Computed values

isolated slab with 8 metal-atom layers built from bulk P42/nmc HfO<sub>2</sub> in the (112) orientation, Miller indices refer to a 3.6 × 3.6 × 5.2 Å cell, 3 O per 36 Å² cell on each surface replaced by 2 F each by r²SCAN+rVV10 (remark: not checked against measurements; it may have no barrier to the lower form; only metastable) → mean bond length of F bound to 1 cation (at the face with the higher vacuum level) 1.88 Å, mean Bader charge of F bound to 1 cation (at the face with the higher vacuum level) -0.65 e, average bond length of 2-fold coordinated F at the surface with the higher vacuum level 2.13 Å, average Bader charge of 2-fold cation-coordinated fluorine at the higher-vacuum-level surface -0.75 e, average bond length of 3-fold coordinated F at the surface with the higher vacuum level 2.28 Å, average Bader charge of 3-fold cation-coordinated fluorine at the higher-vacuum-level surface -0.76 e